DFT results

formula  symmetry  functional  result
CsMnTe2  C2/m  r2SCAN+rVV10  n(Te 5p) per atom summed over filled states 4.8; Te 5p-band center vs. VBM (occupied states) -2.36 eV
Fe3CrSb2(PO4)6  R3  r2SCAN+U  n(Fe 3d) per atom summed over filled states 5.6; Fe 3d-band center vs. VBM (occupied states) -6.20 eV; n(Cr 3d) per atom summed over filled states 4.0; Cr 3d-band center vs. VBM (occupied states) -2.07 eV; n(Sb 5s) per atom summed over filled states 1.8; Sb 5s-band center vs. VBM (occupied states) -6.46 eV